{"compound": "Lu₄S₄TeSe", "space_group": "C2/m", "method": "PET-OMAD-S (machine-learned potential)", "volume per atom [A^3/atom]": 26.5}
{"compound": "CsLiMgS₂", "space_group": "I4̄m2", "method": "MACE-MPA-0+D3(BJ) (machine-learned potential)", "min. optical phonon freq. at Γ (imag. as negative) [cm^-1]": 62.76}
{"compound": "Zr₂NbN₃", "space_group": "Immm", "method": "r2SCAN+D3(BJ)", "electronic DOS in a window of about ±0.2 eV centered on the Fermi energy [states/eV per atom]": 0.329}
{"compound": "WZ InP", "system": "-2.4% biaxial strain parallel to (112̄0), zero out-of-plane strain", "method": "GFN1-xTB (tight binding)", "strain energy [meV/atom]": 16.33, "mean in-plane stress (negative in compression) [GPa]": -4.278}
{"compound": "CsRbZn₂P₂", "space_group": "P3̄m1", "method": "DFT-r2SCAN", "E_f [eV/atom]": -0.54}
{"compound": "MgCu2SiSe4", "space_group": "Pmn21", "method": "DFT-PBEsol", "remark": "without LO-TO splitting", "ω_max(Γ) [cm^-1]": 410}
{"compound": "CaYPd₆Au₄", "space_group": "Immm", "method": "DFT-PBEsol", "bulk elastic modulus [GPa]": 141}
{"compound": "Sn₇Se₂Te₅", "space_group": "C2/m", "method": "DFT-PBEsol", "E_f [eV/atom]": -0.32}
{"compound": "half-Heusler MgCuSb", "space_group": "F4̄3m", "method": "DFT (LDA)", "remark": "doubtful", "Fermi-surface average of v_F [10⁵ m/s]": 7.031}
{"compound": "Ni₃RhZr₈", "space_group": "P422", "method": "DFT-PBEsol", "bulk elastic modulus [GPa]": 133}
{"compound": "CuPN₂", "space_group": "I4̄2d", "system": "[001] axis strained uniaxially by +1.6%", "method": "DFT-PBEsol", "remark": "without LO-TO splitting", "ω_max(Γ) [cm^-1]": 969}
{"compound": "Pb₃MgSe₄", "space_group": "P4/mmm", "method": "DFT (LDA)", "remark": "doubtful: it includes the strain energy of another functional's geometry", "E_f [eV/atom]": -0.64}
{"compound": "TiNi", "space_group": "P4/nmm", "method": "HISS", "calculated E_g [eV]": 0.00, "experimental value": "TiNi (phase not stated): band gap 0 eV (metallic, no gap)"}
{"compound": "YSc₂InN₄", "space_group": "R3m", "method": "DFT-r2SCAN", "volume per atom [A^3/atom]": 12.6}
{"compound": "SrCd₂Al₃", "space_group": "P6/mmm", "method": "MS2", "remark": "doubtful: it includes the strain energy of another functional's geometry", "E_f [eV/atom]": -0.12}
{"compound": "KLaGe2O6", "space_group": "Imm2", "method": "BEEF-vdW", "volume per atom [A^3/atom]": 11.6}